Simulation summary

Crystal, System, Theory, Interatomic distance in the Cl–Mo bond to the surface before momentum transfer [Å], q_Bader of the kicked Cl (before the kick) [e], Average Bader charge on the bonded Mo neighbours prior to recoil [e]
MoS2 monolayer with 2.9 added Cl atoms/nm², "recoil ejection of Cl from the surface, primary knock-on atom Cl in the topmost position, 1 Cl–Mo bond to the slab, directed along the normal toward vacuum, 1.40 nm² cell, 0 K", r²SCAN, 2.33, -0.45, 1.59